Simulation summary

Within r2SCAN+rVV10, an isolated Ir atom on TiN(111) capped with a complete layer of O on the lattice sites of the next N layer (remark: this method missed its lab check on metal adatoms; an idealized termination; one such structure, met by chance) is found to have an atomic adsorption energy with respect to the isolated atom, once incorporated into or reconstructing the surface of -2.928 eV.
ethylenediamine-mediated aqueous Si–N bond hydrolysis in the Si(NHSiH3)2(OH)-NHSiH3 cluster model of SiN_x (3 additional explicit water molecules, 1 M etchant, associative mechanism) was studied in PBE0-D3(BJ)/SMD//B3LYP-D4 (remark: this method missed its lab check), where its product-complex free energy at 25 °C, referenced to the free reactants equals -11.4 kJ mol⁻¹.
C-doped tetragonal Hf0.5Zr0.5O2 (P42/nmc) with 6.25% of the cation sites substituted (cell and ions relaxed to zero stress, single Hf15Zr15C2O64 SQS cell) was studied in DFT-PBEsol (remark: the same calculation in r2SCAN+rVV10 missed its lab check; the tetragonal cell is distorted, and is tetragonal only on average), where its orientationally averaged static dielectric constant, clamped cell equals 29.0, its minimum principal value of the static relative permittivity tensor at fixed strain equals 23.3, its middle principal static relative permittivity at fixed strain equals 29.9 and its ε_max^S (static, largest principal value) equals 33.8.
Within PBE0-D3(BJ)/SMD//B3LYP-D4, the aqueous cleavage of the Si-N bond of SiF3-NHSiH3 (a cluster model of silicon nitride) by acetic acid (3 further explicit waters, etchant at 1 mol/L, associative path) (remark: this method missed its lab check; no saddle was found, so a constrained structure stands in for it; in ωB97M-V/SMD it lies below a neighboring minimum, so is no barrier from that side) is found to have a ΔG‡(TS1) vs. separated reactants (Si–O formation, 25 °C) of 20.6 kJ mol⁻¹.